DFT results

With r2SCAN, with HSE06's ε∞, we obtain for Mg2Cr3O8 (space group P63mc) a maximum longitudinal piezoelectric voltage coefficient of 46.2 mV m/N, a max. k_t² of 1.1 %, a maximum thickness-shear mode (TSM) coupling k² of 1.6 % and a maximum piezoelectric energy-harvesting FOM (e31,f)²/(ε_0ε_r) of 3.0 GPa.